Relaxed structures from a DFT study of interstitial O near the interface of amorphous HfO2 on amorphous In3GaZn2O8

They can include metastable forms and reference structures, such as a clean host or a free molecule. Learned potentials proposed many of the starting structures, and made any amorphous part.

A periodic cell (Ga20Hf80In60O321Zn40, charge +2, net moment 2 μB), relaxed in HSE06:
521
Lattice="11 11 0 -11 11 0 0 0 26.6804" pbc="T T T"
O 7.924 11.992 0.012
In 1.705 9.235 0.242
O 4.348 5.775 0.319
O 4.364 16.79 0.321
In 1.728 20.258 0.258
O -5.944 11.04 0.527
O 4.998 11.086 0.561
O -7.512 8.307 0.708
O 3.454 8.277 0.712
Ga 0.847 4.099 0.754
Ga 0.844 15.066 0.756
In -1.326 1.832 0.947
O -0.484 5.409 0.915
Zn 5.136 12.967 0.949
O -0.472 16.392 0.921
In -1.346 12.817 0.955
O 0.365 7.828 1.139
Zn -5.909 12.897 1.106
O 0.405 18.809 1.119
O -3.972 5.283 1.437
Zn -4.101 7.398 1.431
Zn 6.926 7.372 1.403
O 7.495 9.632 1.413
O -3.948 16.295 1.431
O -3.554 9.686 1.477
O -2.159 7.345 1.578
O -2.126 18.336 1.556
In -1.375 9.389 1.787
In 1.98 11.955 1.847
In -1.355 20.383 1.785
O 0.611 2.617 1.927
In 4.883 9.464 1.873
O 0.752 10.25 1.902
In -9.083 11.959 1.926
O 1.952 16.113 1.916
O 0.714 21.231 1.893
O 1.94 5.104 1.973
In -6.136 9.541 1.957
O 0.655 13.585 1.967
In 3.657 6.521 2.1
Zn 7.282 11.422 2.136
In 3.675 17.574 2.084
In -2.1 5.266 2.345
Zn -3.766 11.421 2.312
O 3.577 13.258 2.328
Ga 0.729 6.497 2.414
O -7.426 13.168 2.428
In -2.078 16.257 2.358
Ga 0.732 17.48 2.398
O -1.727 11.409 2.489
O 9.257 11.414 2.472
O -4.531 13.296 2.509
Zn -5.05 15.142 2.462
Zn 5.942 15.144 2.484
O 6.307 13.237 2.612
O 5.389 7.606 2.742
O -1.862 3.197 2.758
O -5.612 7.652 2.762
O -1.785 14.194 2.78
O -7.88 10.425 2.92
O 3.197 10.507 2.943
Zn 2.983 14.921 3.165
Zn 3.024 3.823 3.272
O 2.119 7.419 3.256
O 2.124 18.376 3.257
O 4.604 5.042 3.449
O 5.898 10.617 3.437
Zn 4.577 11.95 3.358
O 4.601 16.075 3.442
O -0.511 5.972 3.65
O -5.23 10.72 3.551
In 1.568 9.329 3.66
O -0.498 16.995 3.658
In 1.534 20.269 3.688
Zn -6.787 11.86 3.846
O -0.744 9.095 3.874
O -0.745 20.103 3.881
In -0.001 3.348 3.996
Zn 7.775 13.415 3.978
Zn -3.214 13.454 3.969
In 0.039 14.29 4.041
O -3.122 5.621 4.24
O -3.099 16.616 4.237
O 0.644 1.283 4.313
In -1.081 11.098 4.522
In 9.927 11.116 4.52
O 0.733 12.212 4.473
In -1.796 7.387 4.632
O 1.842 3.996 4.748
In -5.251 6.588 4.671
In 5.749 6.586 4.658
O 1.871 15.032 4.721
In -1.77 18.39 4.665
O -3.743 8.1 4.876
O 7.27 8.085 4.876
O -3.009 11.682 4.931
O 7.997 11.681 4.958
In -4.393 9.939 5.323
In 6.62 9.934 5.272
O 3.732 12.584 5.308
O 4.021 13.752 5.315
O -7.548 12.32 5.502
O -1.205 3.684 5.626
O 3.769 6.928 5.643
O -1.197 14.635 5.638
O -9.174 9.315 5.741
O 1.773 9.431 5.741
O -3.947 14.105 5.673
O 7.053 14.1 5.688
O 3.813 17.917 5.681
Ga -2.913 15.653 5.847
Ga -2.913 4.651 5.853
In 2.584 5.257 6.21
O 4.686 9.705 6.234
In -9.488 12.089 6.247
In 2.586 16.285 6.229
O -6.281 9.711 6.327
O -4.696 16.527 6.346
O -4.685 5.527 6.373
In 1.403 11.769 6.403
O -1.138 7.807 6.537
Ga -7.675 8.48 6.516
Ga 3.279 8.49 6.463
O 10.621 11.009 6.532
O -0.536 10.907 6.572
O -1.104 18.898 6.553
Ga -6.761 11.411 6.909
In -3.41 12.43 6.93
Zn -5.505 14.608 6.875
Zn 0.208 9.066 6.987
In 7.592 12.427 6.96
Zn 5.559 14.626 6.985
Zn 0.299 20.156 6.979
O -3.601 10.367 7.213
O 7.326 10.366 7.18
O -5.457 12.585 7.399
O 5.523 12.571 7.39
O -2.181 16.272 7.443
O 3.825 4.283 7.493
O -2.22 5.234 7.495
O 0.995 5.489 7.466
Ga 4.588 11.001 7.546
O 3.834 15.295 7.518
O 1.004 16.447 7.499
In -0.43 3.94 7.652
In -0.438 14.902 7.665
O 2.786 11.228 7.821
O 0.843 2.226 7.915
O -8.279 11.273 7.909
O 0.802 13.122 7.928
Ga -1.836 17.996 7.935
Ga -1.891 6.971 7.952
O -1.926 2.294 8.058
O -1.961 13.298 8.065
Zn -4.704 6.072 8.183
O 2.715 8.126 8.182
Zn -4.647 17.054 8.167
O 2.79 19.092 8.242
In -0.844 11.531 8.608
In 10.322 11.578 8.57
O -3.485 7.531 8.746
O -3.444 18.526 8.736
O 0.391 9.742 8.845
O -4.679 15.091 8.804
O 6.31 15.053 8.867
O 0.479 20.75 8.865
Zn 1.445 6.676 8.962
Zn 1.456 17.695 8.976
In -4.017 9.632 9.085
In 7.11 9.627 9.074
O 5.072 10.419 9.248
O -0.611 7.001 9.29
O -0.592 17.995 9.298
Zn -5.593 12.314 9.411
Zn -8.87 12.918 9.357
Zn 2.065 12.929 9.377
In 4.294 4.467 9.542
In -8.387 9.776 9.524
In 2.448 9.704 9.564
O -6.007 10.383 9.581
Zn 5.51 12.43 9.603
In 4.268 15.451 9.585
In -2.944 3.364 9.739
O 9.061 10.035 9.739
O 7.347 12.233 9.723
O -3.727 12.259 9.73
O -0.946 4.219 9.796
O -5.762 6.405 9.838
O 5.257 6.421 9.828
O -2.025 10.019 9.762
In -3.004 14.357 9.754
O -0.982 15.207 9.791
O 3.944 13.422 9.872
O -7.022 13.458 9.884
O 2.638 5.662 10.236
Ga -0.571 8.775 10.271
O 2.628 16.642 10.256
Ga -0.488 19.785 10.263
O -0.557 1.192 10.523
O -0.637 12.177 10.542
O 1.305 8.062 10.708
O -8.682 11.439 10.739
O 2.247 11.418 10.702
O 1.307 19.017 10.723
Ga -1.211 5.881 10.783
Ga -1.216 16.887 10.779
In -4.021 7.027 10.999
In 6.993 7.046 10.978
O 6.581 9.079 11.073
In 3.745 18.169 11.146
O 1.653 2.956 11.191
O -2.998 5.248 11.157
In 3.771 7.159 11.151
O -4.39 9.042 11.157
O 1.618 13.944 11.18
O -3.005 16.259 11.164
O -1.857 7.639 11.33
In -2.547 11.585 11.283
In 8.563 11.575 11.273
O -1.866 18.658 11.323
O 3.614 9.16 11.394
O -7.453 9.136 11.541
In -0.381 3.017 11.597
Ga -5.859 10.114 11.554
In -0.426 14.013 11.595
Ga 5.175 10.079 11.678
O -2.48 2.696 11.765
O -2.521 13.703 11.782
Zn -10.226 11.373 11.863
Zn 0.703 11.365 11.85
In -7.437 12.919 11.919
In 3.499 12.898 11.912
O 4.046 4.085 12.093
In 2.027 4.777 12.104
O -0.24 9.664 12.09
O 5.385 11.875 12.104
O 4.024 15.047 12.083
In 2.003 15.77 12.109
O -0.212 20.684 12.089
O -0.129 5.23 12.17
O -5.582 11.874 12.221
O -0.149 16.213 12.168
O -5.617 6.727 12.542
O 5.414 6.767 12.549
In 1.261 8.293 12.799
In 1.314 19.317 12.792
Zn -2.966 4.192 12.905
Zn -2.968 15.214 12.915
O -2.974 10.672 13.04
O 8.003 10.668 13.005
O 2.608 6.612 13.123
In -1.92 8.781 13.09
In -1.876 19.785 13.091
O -0.182 1.5 13.165
O -0.188 12.508 13.167
O 2.585 17.578 13.164
Ga 4.968 5.106 13.272
Ga 4.953 16.071 13.262
O -8.386 12.005 13.555
O 2.601 11.988 13.552
O -5.811 9.848 13.667
O 5.193 9.859 13.651
O -4.621 15.107 13.807
O 6.373 15.071 13.785
O 1.23 3.929 13.945
O -0.34 7.471 13.868
O 1.225 14.921 13.947
O -0.308 18.479 13.856
Zn -5.152 8.036 13.977
Zn 5.875 8.031 14.019
O -3.298 7.704 14.085
O 7.731 7.753 14.116
Hf -4.654 11.412 14.222
Zn -7.635 10.366 14.335
Hf 6.38 11.421 14.25
O -1.816 4.572 14.417
Hf -0.049 5.558 14.375
Zn 3.347 10.373 14.358
O -1.81 15.591 14.422
Hf -0.035 16.571 14.377
O 2.226 8.764 14.624
O 2.233 19.76 14.649
Hf 1.2 2.03 14.688
Zn -1.212 11.73 14.723
Zn 9.81 11.736 14.738
Hf 1.183 13.025 14.694
O 4.309 5.323 15.002
O 4.312 16.29 14.999
O -5.793 12.932 15.1
O 5.208 12.916 15.08
Hf 3.123 7.011 15.35
Hf 3.128 17.992 15.345
O -10.493 10.952 15.396
O 0.496 10.951 15.395
O 8.085 11.444 15.39
O -2.932 11.464 15.392
Zn -2.72 6.719 15.578
Zn -2.708 17.724 15.588
O -0.545 2.445 15.671
O -6.113 7.968 15.676
O 4.88 8.001 15.678
O -0.552 13.443 15.672
O 1.473 5.924 15.801
Hf -5.182 14.907 15.781
Hf 5.822 14.901 15.768
O 1.482 16.904 15.818
O -5.144 10.763 16.18
O 5.863 10.758 16.165
O -8.533 13.382 16.231
O 2.468 13.375 16.228
O -1.005 5.943 16.251
O -7.878 10.719 16.289
O 3.116 10.715 16.298
O -0.993 16.953 16.253
Hf -1.749 3.861 16.446
O -4.048 5.443 16.388
O -3.522 13.819 16.393
O 7.483 13.798 16.377
Hf -1.748 14.868 16.443
O -4.055 16.462 16.393
Hf -9.621 9.737 16.687
Hf 1.358 9.74 16.698
Hf -6.659 12.216 16.848
Hf 4.337 12.216 16.849
O -3.359 7.942 17.063
O 7.643 7.946 17.074
O 2.474 7.84 17.248
Hf -5.19 8.935 17.199
Hf 5.816 8.937 17.216
Hf -3.215 11.929 17.321
Hf 7.793 11.928 17.332
O -6.343 14.405 17.346
O 4.674 14.385 17.334
O 2.478 18.827 17.255
O -0.209 8.293 17.381
O -0.203 19.296 17.385
O 0.143 4.124 17.597
Hf 0.639 6.415 17.637
O 0.137 15.121 17.599
Hf 0.649 17.422 17.642
O -1.527 10.698 17.67
O 9.476 10.698 17.671
Hf 2.026 3.326 17.912
Hf 2.012 14.321 17.909
O -1.753 2.093 18.244
O -2.364 4.661 18.222
O -1.754 13.094 18.244
O -2.362 15.671 18.218
Hf -1.962 8.82 18.346
O -5.055 12.278 18.32
O 5.946 12.273 18.317
Hf -1.952 19.82 18.349
Hf -3.919 6.027 18.354
O -5.685 7.395 18.433
O 5.307 7.399 18.433
Hf -3.916 17.03 18.36
O -6.501 9.9 18.525
O 4.502 9.908 18.529
O -3.778 10.033 18.517
O 7.224 10.04 18.523
O -9.705 10.681 18.478
O 1.285 10.683 18.481
O 2.182 5.201 18.7
O -7.633 12.895 18.678
O 3.363 12.895 18.676
O 2.185 16.185 18.708
O 0.902 2.148 19.124
O 0.898 13.146 19.129
Hf -0.504 0.578 19.232
Hf -0.52 11.581 19.235
O -5.019 15.819 19.336
O 5.984 15.81 19.332
Hf -0.938 3.692 19.438
Hf -7.365 8.157 19.405
Hf 3.626 8.163 19.405
Hf -5.753 14.003 19.445
Hf 5.244 13.999 19.445
Hf -0.945 14.694 19.436
O -0.308 5.893 19.505
O -2.65 7.197 19.498
O -0.304 16.896 19.507
O -2.647 18.205 19.506
O 1.517 7.742 19.755
O 1.524 18.737 19.757
O -0.981 9.503 19.999
Hf -5.1 10.704 20.029
Hf 5.898 10.709 20.037
O -0.971 20.505 19.998
Hf -8.492 11.688 20.09
Hf 2.495 11.693 20.093
O -4.168 13.447 20.51
O 6.825 13.433 20.513
Hf 1.538 5.799 20.631
Hf 1.541 16.795 20.634
O 3.639 17.559 20.648
O -1.158 1.957 20.705
O -2.274 4.507 20.74
O 3.634 6.571 20.653
O -8.273 9.73 20.747
O 2.719 9.733 20.75
O -6.476 12.045 20.724
O 4.514 12.045 20.724
O -1.172 12.962 20.705
O -2.281 15.521 20.73
O -5.925 9.036 20.906
O 5.07 9.034 20.904
O 0.5 4.008 21.029
O -10.352 11.203 21.003
O 0.635 11.205 21.004
O 0.489 15.009 21.037
Hf -1.691 6.353 21.137
O -6.695 14.695 21.147
Hf -1.684 17.358 21.137
Hf 0.709 9.091 21.193
O 4.308 14.693 21.15
Hf 0.719 20.09 21.19
O -3.675 10.645 21.382
O 7.321 10.636 21.394
O -8.684 12.938 21.716
O 2.302 12.936 21.722
O 0.115 6.992 21.879
O 0.12 18.001 21.884
Hf -3.498 14.489 21.993
Hf 7.489 14.488 21.993
Hf 0.338 2.159 22.071
O -2.948 7.621 22.095
Hf 0.317 13.162 22.078
O -2.938 18.62 22.11
Hf 4.404 5.496 22.219
Hf 4.403 16.502 22.223
O -4.579 5.214 22.385
O -4.576 16.212 22.392
O 2.268 5.645 22.53
O 2.269 16.652 22.533
Hf 3.904 9.144 22.596
Hf -7.09 9.162 22.599
Hf 4.157 13.157 22.648
Hf -2.785 9.534 22.665
Hf 8.213 9.532 22.678
Hf -6.831 13.162 22.651
O 1.965 8.571 22.825
O -0.77 9.409 22.799
O 1.973 19.581 22.823
O -0.774 20.424 22.798
O -2.131 5.376 23.085
O 4.231 11.037 23.117
O -6.782 11.057 23.124
O -2.12 16.363 23.078
O -2.117 2.622 23.29
O -6.203 7.39 23.262
O 4.792 7.373 23.272
O -4.791 13.37 23.26
O 6.198 13.363 23.268
O -2.088 13.624 23.28
O 4.053 4.064 23.633
O 4.032 15.059 23.628
O 0.617 0.69 23.72
O 0.597 11.686 23.717
O 0.432 3.257 23.812
Hf -3.724 6.598 23.787
Hf 1.353 6.87 23.814
O 0.437 14.259 23.824
Hf -3.712 17.575 23.795
Hf 1.365 17.883 23.817
O 7.277 8.635 24.273
O -3.711 8.654 24.265
O -2.374 10.92 24.251
O 8.613 10.916 24.285
Hf -1.269 4.215 24.544
O 3.215 12.82 24.549
O -7.774 12.853 24.565
Hf -1.268 15.224 24.553
Hf -0.482 10.257 24.685
Hf -3.45 12.712 24.675
Hf 7.526 12.729 24.692
Hf -0.464 21.256 24.681
O -7.234 9.226 24.845
O 3.753 9.205 24.843
O -0.065 5.921 24.907
O -4.848 11.206 24.944
O -0.041 16.916 24.908
O -5.236 5.832 24.983
O 5.784 5.821 25.009
O 2.812 6.314 25.046
O 6.147 11.199 24.978
O 2.831 17.319 25.043
O 0.589 8.507 25.238
Hf 4.138 11.118 25.247
Hf 1.183 12.907 25.246
O 0.624 19.523 25.234
Hf 1.184 1.917 25.257
Hf -6.855 11.142 25.265
O -2.928 3.512 25.51
O -2.593 6.258 25.493
O -2.937 14.512 25.491
O -2.562 17.247 25.479
Hf 3.863 4.333 25.601
Hf -6.488 7.42 25.578
Hf 4.495 7.386 25.567
Hf 3.848 15.379 25.585
Hf 7.342 9.87 26.043
Hf -3.69 9.907 26.081
O -0.149 0.588 26.188
O -0.377 3.14 26.21
O -1.692 9.158 26.22
O -0.135 11.577 26.196
O -0.379 14.122 26.228
O -1.665 20.139 26.186
O 2.179 3.52 26.294
Zn -4.2 4.745 26.283
O 5.334 14.228 26.28
O 2.194 14.499 26.294
Zn -4.228 15.681 26.309
Hf -0.977 7.111 26.358
O -5.711 14.187 26.387
Hf -0.953 18.107 26.36
O -8.614 11.315 26.5
O 2.382 11.282 26.471
O -4.943 8.319 26.567
O 6.007 8.351 26.585
O -3.029 11.971 26.632
